DFT results

DFT-r2SCAN predicts that an added K atom in a-SnO2 (charge +1 e, most stable site in each amorphous cell, cell-averaged) (remark: this method missed its lab check; a learned potential made the glass) has a shortest interatomic distance from K of 2.48 angstrom.